First-principles data

According to r2SCAN molecular dynamics, one impact of a neutral 50 eV Ar atom on bare α-quartz SiO2(0001), closed by siloxane bridges (incident along the normal, on a line that passes 1.66 Å from O at the top and 1.59 Å from O 0.2 Å below the top, slab at 0 K, depths below the host's highest atom, negative above it) (remark: one trajectory, not a mean) has an instantaneous penetration depth of the projectile at 549.8 fs of 4.07 Å.